Q: What does r²SCAN+rVV10 give for a neutral Si atom on C's site in clean diamond(001)-(2×1) surface (1.01 nm² simulation cell) (remark: its electronic state is in doubt)?
A: The mean length of the Si atom's bonds to the host (in the third atomic layer (between the dimer rows)) is 1.77 Å.